First-principles data

[DFT (r2SCAN)] β-bismuth oxide: density = 8.91 g/cm³, energy above competing phases = 8 meV/atom, cohesive energy = 3.89 eV/atom [experiment: density 9.17 g/cm³ (β, metastable phase); Bi2O3 (monoclinic, P21/c): cohesive energy 3.573 eV per atom (0 K)]
[r²SCAN+rVV10] gold(III) sulfide (space group C2): density = 6.44 g/cm³, energy above competing phases = 231 meV/atom, cohesive energy = 3.21 eV/atom [experiment: Au2S3 (amorphous): density 8.75 g/cm³]
[DFT (r2SCAN)] Al2CS (space group P-3m1): density = 2.56 g/cm³, energy above competing phases = -31 meV/atom, cohesive energy = 5.16 eV/atom
[DFT (r2SCAN)] Y5P4Se (space group Immm): density = 4.66 g/cm³, energy above competing phases = 4 meV/atom, cohesive energy = 5.65 eV/atom, states at Fermi level = 0.18 per eV per atom
[r²SCAN+rVV10] lanthanum bismuth telluride LaBiTe (space group Pnma): density = 8.01 g/cm³, cohesive energy = 4.46 eV/atom
[r²SCAN+U] scandium tungsten oxide ScWO4 (space group P2/c): density = 7.08 g/cm³
[r²SCAN+rVV10] calcium aluminum selenide CaAl2Se4 (space group Cccm): density = 3.90 g/cm³, energy above competing phases = 6 meV/atom, cohesive energy = 4.32 eV/atom
[DFT (r2SCAN)] zinc indium sulfide ZnIn5S8 (space group F-43m): density = 4.68 g/cm³, energy above competing phases = 44 meV/atom, cohesive energy = 3.40 eV/atom, states at Fermi level = 0.20 per eV per atom
[DFT (r2SCAN)] scandium aluminum oxide Sc4Al4O11 (space group P1): density = 4.16 g/cm³, energy above competing phases = 93 meV/atom, cohesive energy = 6.64 eV/atom
[DFT (r2SCAN)] strontium manganese oxide SrMn4O8 (space group C2/m): density = 4.05 g/cm³, energy above competing phases = 31 meV/atom, cohesive energy = 5.12 eV/atom
[DFT (r2SCAN)] strontium diazenide (space group I4/mmm): density = 4.15 g/cm³, energy above competing phases = -185 meV/atom, cohesive energy = 4.45 eV/atom, states at Fermi level = 0.04 per eV per atom
[r²SCAN+rVV10] Rb5AsS4Br2 (space group Amm2): density = 3.04 g/cm³, energy above competing phases = 69 meV/atom, cohesive energy = 3.16 eV/atom
[r²SCAN+rVV10] ScSbTe3 (space group R3m): density = 5.83 g/cm³, energy above competing phases = 17 meV/atom, cohesive energy = 3.65 eV/atom
[DFT (r2SCAN)] Zr3In (space group Pm-3m): density = 7.25 g/cm³, energy above competing phases = -43 meV/atom, cohesive energy = 5.17 eV/atom, states at Fermi level = 0.70 per eV per atom
[r²SCAN+U] SrV3O7 (space group Pmmn): density = 3.92 g/cm³, energy above competing phases = 10 meV/atom
[DFT (r2SCAN)] FeNi2SbO6 (space group R3): density = 6.25 g/cm³, energy above competing phases = 31 meV/atom, cohesive energy = 4.80 eV/atom